DFT results

Task: estimate the r2SCAN meta-GGA result for RbSr(CO3)F (P-6m2, No. 187).
Answer: magnetization M 0.00 μ_B/atom

Task: estimate the r²SCAN+rVV10 result for Sr4As2O (I4/mmm, No. 139).
Answer: shear modulus μ 37 GPa and elastic modulus (E) 90 GPa